Simulation summary

Compound	Space group	Functional	Reflectance (450 nm) [%]	Reflectance (550 nm) [%]	Reflectance (633 nm) [%]	Reflectance (650 nm) [%]
Sr-Ca-Ni-In compound SrCaNi2In4	Amm2, no. 38	r2SCAN meta-GGA	53	51	48	48
Pd-Ag-Al compound Pd3Ag2Al	Cmmm, no. 65	r2SCAN meta-GGA	55	56	62	64
B2 FeCo	-	r2SCAN meta-GGA	49	50	53	53
Sc-Pd-Al compound ScPdAl2	Cmcm, no. 63	r2SCAN meta-GGA	49	55	56	57
lanthanum palladium aluminum germanide (LaPdAl4Ge2)	R-3m, no. 166	r2SCAN meta-GGA	51	53	53	52
lanthanum ruthenium silicide (LaRuSi3)	I4mm, no. 107	r2SCAN meta-GGA	50	54	57	57
Mg4AgGa	C2/m	r2SCAN meta-GGA	84	83	83	83
Rh-Ir-Pd compound RhIr2Pd	R-3m, no. 166	r2SCAN meta-GGA	74	78	79	80